Simulation summary

compound & symmetry & theory & result \\
\hline
Ta-Co-Ni compound TaCoNi$_2$ & Pmmn & r2SCAN & magnitude of the Co spin magnetic moment with spin-orbit coupling 1.39 Bohr magnetons; magnitude of the Ni spin magnetic moment with spin-orbit coupling 0.29 Bohr magnetons \\
CrPaO4 & Pbcn & r²SCAN+U & magnitude of the Cr spin magnetic moment with spin-orbit coupling 2.39 Bohr magnetons \\
Ru3Pt5 & P4/mmm & r2SCAN & magnitude of the Ru spin magnetic moment with spin-orbit coupling 0.42 Bohr magnetons; magnitude of the Pt spin magnetic moment with spin-orbit coupling 0.08 Bohr magnetons; net spin moment μ$_S$ from a spin-orbit calculation 0.68 μB per formula unit \\
Ba$_3$HfRu$_2$O$_9$ (barium hafnium ruthenium oxide) & P6$_3$/mmc & r2SCAN & magnitude of the Ru spin magnetic moment with spin-orbit coupling 0.49 Bohr magnetons \\
LiCuNpS$_3$ (lithium copper neptunium sulfide) & Cmcm & r2SCAN & magnitude of the Np spin magnetic moment with spin-orbit coupling 2.82 Bohr magnetons \\
FrMnVF$_6$ (francium manganese vanadium fluoride) & Imma & r²SCAN+U & magnitude of the Mn spin magnetic moment with spin-orbit coupling 4.21 Bohr magnetons; magnitude of the V spin magnetic moment with spin-orbit coupling 1.53 Bohr magnetons \\
CoSnAs (cobalt tin arsenide) & Pmn2$_1$ & r2SCAN & magnitude of the Co spin magnetic moment with spin-orbit coupling 0.67 Bohr magnetons \\
AgHg$_2$PdF$_8$ (silver mercury palladium fluoride) & P2/m & r2SCAN & magnitude of the Pd spin magnetic moment with spin-orbit coupling 0.62 Bohr magnetons \\